Computed values

1. the aqueous cleavage of the Si-O bond of Si(OH)3-OH by water (helped by acetic acid), 3 further explicit waters, etchant at 1 mol/L, an alternative to the lowest path found, associative path: r²SCAN-D4/SMD//B3LYP-D4 (remark: this method missed its lab check) ΔG‡ at 25 °C (maximum rise in G from the reactants or any prior minimum) 61.5 kJ mol⁻¹
2. electron-impact cracking of Cr(CO)₄(N₂) gas to Cr(CO)₄⁺ + N₂ + 2e⁻: B2GP-PLYP-D3(BJ)//ωB97X-D3(BJ) (remark: this method's mean absolute error is over its lab check's limit; a ground state's spin is unsure) thermodynamic energy threshold E_thr at 0 K 8.94 eV